Task: estimate the PBEsol result for K2CuIrH6 (P-3m1).
Answer: B_0 27 GPa

Task: estimate the PBEsol result for NaSrInF6 (P312).
Answer: B_0 50 GPa

Task: estimate the PBEsol result for PtSO4 (No. 82).
Answer: B_0 65 GPa

Task: estimate the PBEsol result for CuNiRu (No. 156).
Answer: B_0 235 GPa

Q: What does PBEsol give for Zn5CdSTe3Se2 (No. 8)?
A: The B_0 is 55 GPa.

Q: What does PET-OMat-S (machine-learned potential) give for Zn2CuAg (No. 59)?
A: The B_0 is 97 GPa.

Task: estimate the PBEsol+D3(BJ) result for Sr3S2Te (No. 164).
Answer: B_0 51 GPa

Task: estimate the PET-OMat-S (machine-learned potential) result for Cd2Mg2SeTe3 (Pmm2).
Answer: B_0 37 GPa

Q: What does PBEsol give for Sc3Zn2Ge (P-3m1)?
A: The B_0 is 87 GPa.

Task: estimate the rVV10 result for GeSnS3Te (P3m1).
Answer: B_0 38 GPa

Task: estimate the PBEsol result for Cs2MgPbSeS3 (Cm).
Answer: B_0 22 GPa

Task: estimate the LDA result for In2MgSr (No. 225).
Answer: B_0 41 GPa

Task: estimate the EAM (force field) result for FeCo2Ni5 (P2/m).
Answer: B_0 171 GPa

Q: What does MACE-MPA-0 (machine-learned potential) give for InZnAsSe (No. 160)?
A: The B_0 is 54 GPa.

Q: What does PBEsol give for Ca2NaAsO (No. 123)?
A: The B_0 is 62 GPa.

Task: estimate the PBEsol result for RuVHf2 (No. 123) (remark: not the ground state).
Answer: B_0 164 GPa

Q: What does HISS give for SrPtSb2 (Cmmm)?
A: The B_0 is 53 GPa.

Task: estimate the MACE-MPA-0 (machine-learned potential) result for AgSc3Y2Se8 (No. 160).
Answer: B_0 51 GPa

Q: What does PBEsol give for HfZr2Cu (P4/mmm)?
A: The B_0 is 116 GPa.

Q: What does PBEsol give for Hf2AlC (R-3m)?
A: The B_0 is 139 GPa.

Q: What does PBEsol give for Fe4Eu3LaC4 (No. 107)?
A: The B_0 is 61 GPa.

Task: estimate the PBEsol result for Mg4ZnS2Te3 (Imm2).
Answer: B_0 46 GPa

Task: estimate the PBEsol result for NiPdSr (No. 74).
Answer: B_0 93 GPa

Task: estimate the PBEsol result for Y2SnSe4 (C2/m).
Answer: B_0 44 GPa